First-principles data

Calculations on HgReCl6 (space group P312) with HSE06 hybrid DFT yield a calculated bandgap energy of 2.48 eV.

With r2SCAN+U, we obtain for Na2CrCl4 (space group Ibam, orthorhombic) a net spin moment of 0.00 μ_B/atom.

Calculations on NaPb2GdTe4 (space group I4/mmm, tetragonal) with r2SCAN+rVV10 yield a ρ of 6.97 g/cm^3, a formation energy ΔE_cp relative to the most competing phases of 28 meV/atom and an E_coh of 3.70 eV per atom.

Calculations on RbBaNiO3 (space group C2/m, monoclinic) with r2SCAN+U yield a cell volume per atom of 18.2 Å³/atom.